DFT results

According to HSE, Ag4In4Te3Se5 in P1 has an alloy formation enthalpy from the Pna21 parent compounds AgInSe2 and AgInTe2 of 10.13 meV atom⁻¹.